Ta<sub>3</sub>Sn(0 1 0) surface (Cmcm); GGA-PBEsol; electron work function: 4.20 eV
MgAlPS (P3m1), temperature: 300; HSE; lattice thermal conductivity along the c axis at room temperature (BTE, HSE06): 30.76 W/(m·K)
Hf2ZrN4 (Cmcm); derived from AMSET without the carriers' screening of phonons (r2SCAN's bands fitted to HSE06's, with spin-orbit coupling), and from the phonons' Boltzmann equation (r2SCAN); zT_max (n-type, 300 K, calculated κ<sub>lat</sub>): 0.02
ZnSb<sub>2</sub> (P2<sub>1</sub>/c); r2SCAN+rVV10; enthalpy of formation: -0.06 eV/atom
CaF<sub>2</sub> (P4<sub>2</sub>/mnm); r²SCAN; net spin moment: 0.00 μ_B/atom
Rb<sub>4</sub>Ge<sub>2</sub>Sb<sub>2</sub>OS<sub>7</sub>I<sub>2</sub> (P1); r2SCAN+rVV10; compression modulus: 16 GPa
As2La4NdO6P2Ru4 (I4mm, #107); r²SCAN; cell volume per atom: 17.7 A^3/atom
RuSi<sub>3</sub> (P6<sub>3</sub>/mmc); r²SCAN; mass per unit volume: 5.40 g/cm3; energy relative to the most stable decomposition products: 493 meV atom⁻¹; cohesive energy: 5.01 eV/atom; Fermi-level density of states: 0.35 per eV per atom